Task: estimate the r2SCAN meta-GGA result for Cs1 O6 Os1 Pt1 (Imma).
Answer: closest Os–O contact distance 1.87 Å, closest Pt–O contact distance 1.96 Å and closest Cs–O contact distance 3.03 Å

Q: What does r2SCAN+U give for Fe2 O6 Ra3 (I4/mmm)?
A: The closest Fe–O contact distance is 1.88 Å and the closest Ra–O contact distance is 2.82 Å.

Q: What does r2SCAN+rVV10 give for Hg3 K2 S8 Ta2 (C2)?
A: The closest Ta–S contact distance is 2.27 Å, the closest Hg–S contact distance is 2.50 Å and the closest K–S contact distance is 3.24 Å.

Q: What does r2SCAN+rVV10 give for CsK3Br4 (Cmmm)?
A: The closest K–Br contact distance is 3.23 Å and the closest Cs–Br contact distance is 3.49 Å.

Task: estimate the r2SCAN meta-GGA result for Mn8 Ti1 Zr3 (P3m1).
Answer: NN Mn–Mn separation 2.52 Å, closest Zr–Mn contact distance 2.95 Å and closest Zr–Ti contact distance 2.95 Å

Q: What does r2SCAN+rVV10 give for Cl3 Nb1 Se1 (P2/c)?
A: The NN Se–Se separation is 2.31 Å and the closest Nb–Cl contact distance is 2.36 Å.

Task: estimate the r2SCAN meta-GGA result for Hf1 N2 Sc1 (P6₃/mmc).
Answer: closest Hf–N contact distance 2.22 Å and closest Sc–N contact distance 2.30 Å

Q: What does r2SCAN+rVV10 give for Cs1 Ge1 Pu1 Se3 (P2₁/m)?
A: The closest Ge–Se contact distance is 2.44 Å, the closest Pu–Se contact distance is 2.89 Å and the closest Cs–Se contact distance is 3.60 Å.

Task: estimate the r2SCAN meta-GGA result for Al1 Fe1 Hf1 Ni1 (F-43m).
Answer: closest Fe–Al contact distance 2.62 Å, closest Hf–Fe contact distance 2.62 Å and closest Hf–Ni contact distance 2.62 Å

Task: estimate the r2SCAN meta-GGA result for Ag4 Se5 U1 (I4/m).
Answer: closest Ag–Se contact distance 2.74 Å and closest U–Se contact distance 2.77 Å

Q: What does r2SCAN+rVV10 give for Cu6MnTaTe8 (P-4m2)?
A: The closest Cu–Te contact distance is 2.56 Å, the closest Mn–Te contact distance is 2.60 Å and the closest Ta–Te contact distance is 2.66 Å.

Q: What does r2SCAN meta-GGA give for Co8 Hf3 In1 (P3m1)?
A: The NN Co–Co separation is 2.39 Å, the closest Hf–Co contact distance is 2.80 Å and the closest Co–In contact distance is 2.84 Å.

Task: estimate the r2SCAN meta-GGA result for Ba2PtAu3 (Pmm2).
Answer: closest Pt–Au contact distance 2.70 Å, NN Au–Au separation 2.77 Å, closest Ba–Au contact distance 3.38 Å and closest Ba–Pt contact distance 3.38 Å

Q: What does r2SCAN+U give for Sr7Mn4O13 (P21/c)?
A: The closest Mn–O contact distance is 1.85 Å and the closest Sr–O contact distance is 2.41 Å.

Task: estimate the r2SCAN+U result for Np1 O6 V2 (C2/m).
Answer: closest V–O contact distance 1.85 Å and closest Np–O contact distance 2.25 Å

Q: What does r2SCAN meta-GGA give for O7 Si2 Tl6 (P-3)?
A: The closest Si–O contact distance is 1.63 Å and the closest Tl–O contact distance is 2.42 Å.

Q: What does r2SCAN+rVV10 give for C₇H₅MgNO₅ (P2₁/c)?
A: The closest H–O contact distance is 0.97 Å, the closest H–C contact distance is 1.08 Å, the closest C–O contact distance is 1.25 Å, the closest N–C contact distance is 1.33 Å, the NN C–C separation is 1.39 Å and the closest Mg–O contact distance is 2.01 Å.

Task: estimate the r2SCAN meta-GGA result for Hf2 Y1 Zn9 (R-3m).
Answer: NN Zn–Zn separation 2.54 Å, closest Hf–Zn contact distance 2.97 Å and closest Y–Zn contact distance 3.01 Å

Q: What does r2SCAN meta-GGA give for Na2CaP2O7 (P-1)?
A: The closest P–O contact distance is 1.52 Å, the closest Na–O contact distance is 2.28 Å and the closest Ca–O contact distance is 2.31 Å.

Q: What does r2SCAN+rVV10 give for Fr1 S4 Si1 Y1 (P2₁2₁2₁)?
A: The closest Si–S contact distance is 2.10 Å, the closest Y–S contact distance is 2.76 Å and the closest Fr–S contact distance is 3.48 Å.

Task: estimate the r2SCAN meta-GGA result for HfNbSnC (P-3m1).
Answer: closest Nb–C contact distance 2.21 Å, closest Hf–C contact distance 2.27 Å and closest Nb–Sn contact distance 2.98 Å

Task: estimate the r2SCAN meta-GGA result for NbVW4Mo2 (P-4m2).
Answer: closest V–Mo contact distance 2.72 Å, closest V–W contact distance 2.72 Å, closest W–Mo contact distance 2.72 Å, NN W–W separation 2.72 Å and closest Nb–Mo contact distance 2.75 Å

Q: What does r2SCAN+U+rVV10 give for Cl8 Co2 Cr1 K1 (R-3)?
A: The closest Co–Cl contact distance is 2.20 Å, the closest Cr–Cl contact distance is 2.35 Å and the closest K–Cl contact distance is 3.52 Å.

Task: estimate the r2SCAN meta-GGA result for Ir1 Zn3 (I4/mmm).
Answer: closest Ir–Zn contact distance 2.65 Å and NN Zn–Zn separation 2.66 Å